Simulation summary

Formula & System & Theory & Remark & Harmonic frequency ω of the band's lowest-frequency mode [1/cm] & Highest harmonic frequency in the band [1/cm] \\
\hline
β-Si3N4(0001) with 6.0 NH2/nm² and 6.0 NH/nm² & band of the umbrella of CH3 bonded to N (mixed with the antisymmetric deformation of CH3 bonded to Si; 2 modes per cell) at the reacting site after the step N-H* + SiMe3(NMe2) → N-SiMe2(NMe2)* + CH4, lateral cell size 1.5 nm² & r²SCAN+rVV10 & such values missed their lab check in r2SCAN+rVV10; the product may have lower forms & 1427 & 1452 \\
α-cristobalite SiO2(101) slab bearing 4.9 single silanols (≡Si-OH) per square nanometer of surface & band of the skeletal bend at CH bonded to two C and Hf (the lower in wavenumber of 2 such; 2 modes per cell) at the reacting site after the step O-H* + Hf(MeCp)2Me(OMe) → O-Hf(MeCp)2(OMe)* + CH4, lateral cell size 1.6 nm² & r²SCAN+rVV10 & such values missed their lab check in r2SCAN+rVV10; the product may have lower forms & 617 & 627 \\